DFT results

* MoSi2 [I4/mmm], W migration by the vacancy mechanism, on Mo's site, paired with a vacancy of Mo: r²SCAN (remark: a structure wasn't relaxed in its final electronic state) QTAIM (Bader) net atomic charge of W at the saddle point -0.14 e, magnetic moment of W at the transition state 0.19 μB, relaxation volume at the saddle point 8.6 Å³, d$_{min}$(W-Si) at the TS 2.29 Å
* a-Al$_2$O$_3$ between two W(110) contacts (6.2 extra O/nm²), W atom (bonded to 2 O at 2.25 to 2.33 Å and 6 W at 2.59 to 3.26 Å; in the electrode's outer plane) in a stack: r²SCAN (remark: one small model of the interface; the stack has a lower, rebuilt form) ground-state QTAIM charge of W 0.31 e
* copper dialuminide [I4/mcm], vacancy-assisted W migration, on the Al sublattice, in a pair with one Al vacancy: r²SCAN QTAIM (Bader) net atomic charge of W at the saddle point -1.11 e, magnetic moment of W at the transition state 0.0 μB, relaxation volume at the saddle point -8.0 Å³, d$_{min}$(W-Cu) at the TS 2.50 Å, d$_{min}$(W-Al) at the TS 2.73 Å
* pristine W(110), surface W atom (bonded to H and 10 W, and to C of the adsorbate; 0.1 Å above the adsorbate-free surface's top heavy atom) beside intact adsorbed SiMe3(NHSiMe3), areal coverage of 0.88 per square nanometer: r²SCAN on r²SCAN+rVV10 geometries (remark: at best metastable, as a reacted form is lower) ground-state QTAIM charge of W 0.07 e, W Bader charge (core-hole state, incl. hole charge) -0.51 e
* interstitially incorporated W in amorphous TiN, initially placed in the largest voids and relaxed, averaged over sites: r²SCAN (remark: a learned potential made the glass) net Bader charge on W at the saddle point of the lowest-barrier jump 0.98 e, volume enclosed by the zero-flux surfaces around W at the lowest-barrier hop's saddle point 15.6 Å³, magnetic moment of W at the easiest hop's saddle 0.0 μB, d$_{NN}$(W) at the saddle point of the lowest-barrier hop 2.00 Å
* single W atom on free-standing graphene with a V4 pore formed by removing a C atom together with its three nearest neighbours, 6 rim atoms each capped by one H, adatom at its binding site: r²SCAN+rVV10 Bader charge on the W atom 0.85 e, Hirshfeld spin moment of W 2.80 μB, total spin moment of the cell 4 μB, shortest tungsten–carbon distance 2.09 Å
* monoclinic hafnium oxide [P2$_1$/c], $\mathrm{W_{Hf}}$–$\mathrm{O_{i}}$ complex, charge 0, atom: W with 8 O at 1.88 to 2.47 Å, part of the defect: r²SCAN W Bader charge q (ground state) 2.99 e
* orthorhombic-phase Hf$_{0.5}$Zr$_{0.5}$O$_2$ layer contacted on both sides by W(001), with oxygen added at 6.0 atoms nm⁻², W atom (bonded to 2 O at 1.96 to 2.54 Å and 8 W at 2.68 to 3.30 Å; in the electrode's outer plane that the polarization points towards) in a stack: r²SCAN (remark: one small model of the interface; the stack has a lower, rebuilt form) ground-state QTAIM charge of W 0.57 e
* TiTaN2 [I41/amd], W on Ta's site, an ordered alloy: r²SCAN Bader charge on W 1.46 e, atomic magnetic moment of tungsten 0.0 μB, Ω$_{rel}$ 0.8 Å³, closest W-N contact 2.15 Å, closest W-Ta contact 2.76 Å, closest W-Ti contact 2.78 Å
* 2H-tungsten disulfide [P6$_3$/mmc], $\mathrm{V_{S}}$, 2H polytype, experimental lattice constants, charge state 0: r²SCAN (remark: the vacancy's electrons may be shared out unevenly) mean Bader charge on 3 W atoms at 2.4 Å from the defect centre 1.16 e, mean Bader charge on 6 S atoms at 3.1 Å from the defect centre -0.70 e, Bader charge on a single S atom at 3.2 Å from the defect centre -0.69 e, mean Bader charge on 3 S atoms at 3.5 Å from the defect centre -0.68 e, mean Bader charge on 3 W atoms at 3.9 Å from the defect centre 1.35 e, mean Bader charge on 6 S atoms at 4.4 Å from the defect centre -0.66 e
* interstitially incorporated W in amorphous Ta$_2$N, initially placed in the largest voids and relaxed, averaged over sites: r²SCAN (remark: a learned potential made the glass) net Bader charge on W at the saddle point of the lowest-barrier jump 0.20 e, volume enclosed by the zero-flux surfaces around W at the lowest-barrier hop's saddle point 17.9 Å³, magnetic moment of W at the easiest hop's saddle 0.0 μB, d$_{NN}$(W) at the saddle point of the lowest-barrier hop 2.07 Å
* one W atom on unsupported monolayer h-BN with one missing N atom, adatom site after deposition from below: r²SCAN+rVV10 Bader charge on the W atom 0.26 e, Hirshfeld spin moment of W 2.35 μB, total spin moment of the cell 3 μB, shortest tungsten–boron distance 2.12 Å
* interstitially incorporated W in amorphous Ti$_{42}$C$_{17}$N$_{41}$, initially placed in the largest voids and relaxed, averaged over sites: r²SCAN (remark: a learned potential made the glass) net Bader charge on W at the saddle point of the lowest-barrier jump 1.33 e, volume enclosed by the zero-flux surfaces around W at the lowest-barrier hop's saddle point 15.0 Å³, magnetic moment of W at the easiest hop's saddle 0.0 μB, d$_{NN}$(W) at the saddle point of the lowest-barrier hop 2.00 Å
* 2H-tungsten diselenide [P6$_3$/mmc], $\mathrm{P_{Se}}$–$\mathrm{V_{Se}}$ complex, 2H polytype, experimental lattice constants, charge state -1: r²SCAN Bader charge on a single W atom at 1.9 Å from the defect centre 0.89 e, mean Bader charge on 2 Se atoms at 2.7 Å from the defect centre -0.56 e, Bader charge on a single W atom at 2.9 Å from the defect centre 0.91 e, Bader charge on a single W atom at 3.0 Å from the defect centre 1.04 e, Bader charge on a single W atom at 3.6 Å from the defect centre 0.90 e, Bader charge on a single Se atom at 3.7 Å from the defect centre -0.53 e
* RuTi [Pm-3m], $\mathrm{W_{Ti}}$: r²SCAN Bader charge on W 0.58 e, atomic magnetic moment of tungsten 0.0 μB, Ω$_{rel}$ 0.6 Å³, closest W-Ru contact 2.65 Å, closest W-Ti contact 3.08 Å
* monoclinic HfO2(010) between W(110) electrodes with 5.6 more O per nm², W atom (bonded to 2 O at 2.18 to 2.35 Å and 7 W at 2.59 to 3.15 Å; 2.7 Å from the defect's centre; in the electrode's outer plane) at a W vacancy (in the electrode's outer plane) in a stack: r²SCAN (remark: one small model of the interface) ground-state QTAIM charge of W 0.45 e